Computed values

harmonic transition-state theory on optB88-vdW//rev-vdW-DF2 run on hydrogen abstraction from CH3CH2OH* by acac*, yielding CH3CH2O* and Hacac*, on Co(0001), Hacac: acetylacetone (enol), acac: acetylacetonate (remark: the same calculation in rev-vdW-DF2 missed its lab check on barriers) finished: log10 k_fwd (s⁻¹ per site, unit coverages) at 200 °C = 10.9, log10 k_fwd (s⁻¹ per site, unit coverages) at 300 °C = 11.1, log10 k_fwd (s⁻¹ per site, unit coverages) at 400 °C = 11.2, log₁₀(k_−1/s⁻¹), reverse step, per site with θ = 1 for each reacting adsorbate, T = 300 °C = 10.5